According to LDA on r2SCAN+rVV10 geometries, a free-standing (001) film of 6 cation layers cut from polar orthorhombic (Pca21) ZrO2 (polar axis c, 1×2 cell, with 2 × (OH⁻ added on the positive face and H⁺ added on the negative face), doped with 1 Be for Zr and 1 O vacancy per 53 Å² cell, dopants in the outermost cation layer at the polarization's negative face) (remark: not checked against measurements) has an energy of solution per Be ion, wurtzite BeO taken up, monoclinic ZrO2 given off of 0.286 eV per Be.